r²SCAN run on Pd5SnGe2 (I4/mcm) finished: E_f = -0.42 eV per atom
r²SCAN run on AlN8Si2Ti4 (P63mc, hexagonal) finished: E_f = -1.59 eV per atom
r²SCAN+U run on CoNa2Ni5O12 (P2/m, monoclinic) finished: E_f = -1.08 eV per atom
r²SCAN+U run on B2BeMnO6 (R-3, rhombohedral) finished: E_f = -2.32 eV per atom
r²SCAN run on La2O10SSe2 (C2/c, monoclinic) finished: E_f = -2.16 eV per atom
r²SCAN run on Ti4Si2N7 (P-3m1) finished: E_f = -1.61 eV per atom
r²SCAN run on Mn13Co10B6 (Fm-3m) finished: E_f = -0.12 eV per atom
r²SCAN+rVV10 run on ordered CdSb0.5As0.5 (P21/c, monoclinic) finished: E_f = -0.10 eV per atom
r²SCAN run on MgTaN2 (P63/mmc), no spin finished: E_f = -1.29 eV per atom
r²SCAN+rVV10 run on Ba2Ag7 (Cmcm) finished: E_f = -0.13 eV per atom
r²SCAN run on Al2Sn3F12 (R3c) finished: E_f = -2.97 eV per atom
r²SCAN run on B6NbTi2 (P6/mmm, hexagonal) finished: E_f = -1.01 eV per atom